Crystal & Case & Theory & Remark & Result \\
\hline
the gas-phase ion-pair formation e⁻ + SiH2(py) → SiH(py)⁺ + H⁻ + e⁻ & py: pyridine & B2GP-PLYP-D3(BJ)//ωB97X-D3(BJ) & not checked against measurements & thermochemical threshold at 0 K 8.33 eV \\
hydroxylated β-Ga$_2$O$_3$(010) with 5.8 terminal and 5.8 bridging OH/nm² & reaction OH* + MeSO3H → O3SMe* + H2O (surface group's replacement), 1.37 nm² cell & rev-vdW-DF2//r²SCAN+rVV10 & not checked against measurements & energy of adsorption before reaction, with negative values for bound states -0.93 eV; E$_{rxn}$ (separated products vs. separated reactants) -0.77 eV; E(adsorbed products) − E(separated reactants), before desorption -1.46 eV; E$_{des}$ of the gaseous product 0.69 eV \\
two-layer HfS$_2$ in antiparallel alignment with one layer translated half the way from AbC AcB to AbC BaC stacking & at -2% biaxial strain, sites lettered from the bottom, anions in capitals & optB86b-vdW & not checked against measurements; sensitive to the choice of valence shells & stacking energy with respect to AbC AcB 11.10 meV per unit cell; vertical separation between the closest atomic planes of neighboring layers 3.095 angstrom \\
hydroxylated monoclinic HfO$_2$ ($\bar{1}$11) facet with 2.3 terminal OH and 2.3 μ-OH groups per nm² & C atom (bonded to N and 2 C; C-N 1.35 Å, C-C 1.40 to 1.41 Å) of intact adsorbed benzotriazole, coverage 0.76 per nm² & PBEsol ΔSCF on r²SCAN+rVV10 geometries & its lab check passed, but had no case like this & C 1s BE (vs. E$_{vac}$ of the adsorbate-free surface, one-point calibration to experiment) 291.38 eV \\
Al(dmap)I2 adsorbed on Al-terminated θ-CuAl2(001) & dmap: 1-dimethylamino-2-propoxide & detailed balance with unit sticking on r²SCAN+rVV10//rev-vdW-DF2 & the same calculation in rev-vdW-DF2 missed its lab check on binding energies; some starts fell apart, so it may be short-lived & base-10 logarithm of the desorption rate constant in s⁻¹ at 200 °C -4.1; base-10 logarithm of the desorption rate constant in s⁻¹ at 300 °C -0.2; base-10 logarithm of the desorption rate constant in s⁻¹ at 400 °C 2.5 \\
hexagonal lanthanum(III) oxide & germanium dopant on a lanthanum site, charge -1 & DFT-r2SCAN & - & mean Bader charge on 2 O atoms at 1.9 Å from the defect centre -1.37 e; Bader effective charge of an individual O atom at a distance of 2.1 Å from the defect center -1.41 e; 2-atom average QTAIM charge for the lower-valued of 2 kinds of O site 3.2 Å from the defect centre -1.41 e; Bader charge of one O atom 3.2 Å from the defect center (higher value of the 2 types at that distance) -1.34 e; mean Bader charge on 2 La atoms at 3.4 Å from the defect centre 2.08 e; Bader effective charge of an individual O atom at a distance of 3.4 Å from the defect center -1.37 e \\
pristine RuAl(110) & F atom (bonded to Al of the surface) of reacted CF2 (split into CF (on Ru) and F (on Al)), coverage 1.00 per nm² & RPBE ΔSCF on r²SCAN+rVV10 geometries & not checked against measurements; other products may be lower & ΔE$_B$(F 1s) relative to C-bonded F in CF$_2$ gas with the surface's pre-adsorption work function added -6.63 eV \\
extra O atom at an interstitial site in a stack of amorphous HfO$_2$ between TaN(001) electrodes & 3.3 Å inside the electrode from interface 1, 8.0×10¹³ per cm² & LAK & one site in one model & Bader charge of the O atom -1.31 e \\
gas-phase dissociation Ta(NtBu)Cl3 → Ta(NtBu)Cl2 + Cl & - & PBE0-D3(BJ)//ωB97X-D3(BJ) & not checked against measurements & 0 K bond dissociation energy 4.90 eV \\
amorphous form of InGaZnO$_4$ & O atom (bonded to 2 In and 1 Ga; 3.43 Å from the defect) at interstitial H (charge -1; as a hydroxyl; nearest metals Ga at 2.4 Å, Zn at 2.6 Å, In at 2.8 Å, Ga at 3.1 Å and Zn at 3.3 Å) & LAK on r²SCAN geometries & such values missed their lab check; a learned potential made the glass; metals trap two of the electrons, and in HSE06 such forms are almost never as stable as charge +1; includes a lasting rearrangement of the glass & ¹⁷O NMR quadrupolar coupling parameter C_Q 4.11 MHz \\
SiCl4 adsorbed on hydroxylated MgO(111), with 13.1 bridging OH per nm² & coverage 1.09 per nm², intact & r²SCAN+rVV10 & a bond of the surface opens & shortest Si(adsorbate)-O(surface) bond length 1.68 angstrom; minimum H-bond length, surface O-H···Cl (H···acceptor distance) 2.26 angstrom; largest Si-Cl bond length change upon adsorption 0.269 angstrom \\
SiH(NMe2)3 adsorbed on fluorinated α-Al2O3(0001), with 15.3 bridging F per nm² & coverage 0.73 per nm², intact & ωB97M-V//r²SCAN+rVV10 & not checked against measurements & E$_{slab}$+ads − E$_{slab}$ − E$_{ads}$,free -0.54 eV \\
Ru(0001) with 6.0 Cl/nm² on the terrace & etch step *RuO2 + *Cl → RuO2Cl(g) (the Ru is an adatom, and takes Cl from the terrace), 1.01 nm² cell & r²SCAN+rVV10 & not checked against measurements; no saddle was found; the open-shell product is less sure & E$_a$ from the initial state of the path 4.19 eV; max_(i<j) (E$_j$ − E$_i$) along the reaction path, including desorption 4.19 eV \\
amorphous 1:3:2 indium-gallium-zinc oxide & O atom (bonded to 2 Ga and 1 Zn; to 3 Ga and 1 Zn without the defect; 3.50 Å from the defect) at interstitial H (charge -1; as a hydroxyl; nearest metals Ga at 2.4 Å, Zn at 2.7 Å, Ga at 2.9 Å, In at 3.1 Å and In at 3.2 Å) & LAK on r²SCAN geometries & such values missed their lab check; a learned potential made the glass; metals trap two of the electrons, and in HSE06 such forms are almost never as stable as charge +1; includes a lasting rearrangement of the glass & ¹⁷O NMR quadrupolar coupling parameter C_Q 3.35 MHz \\
few-layer WS$_2$ (N = 6, stacking order AbA BcB AbA BcB AbA BcB) & sites lettered from the bottom, anions in capitals & HSE06 on r²SCAN+rVV10 geometries & not checked against measurements & layer-projected weight of the valence band maximum (VBM) on layer 6 from the bottom 3 %; K-valley conduction band edge E$_c$ relative to the vacuum level on the upper side -3.851 eV; layer-resolved CBM weight (layer 1, numbered bottom to top) 0.00 %; layer-resolved CBM weight (layer 2, numbered bottom to top) 0.00 %; layer-resolved CBM weight (layer 3, numbered bottom to top) 50 %; layer-resolved CBM weight (layer 4, numbered bottom to top) 0.00 % \\
gas-phase reaction SiF3(SH) → SiF3 + SH & - & a collision-limit estimate on ωB97M(2)//PBE0-D3(BJ) & not checked against measurements & log10 of the upper limit to the high-pressure-limit rate constant (s⁻¹) at 200 °C -27.1; log10 of the upper limit to the high-pressure-limit rate constant (s⁻¹) at 300 °C -19.4; log10 of the upper limit to the high-pressure-limit rate constant (s⁻¹) at 400 °C -13.9 \\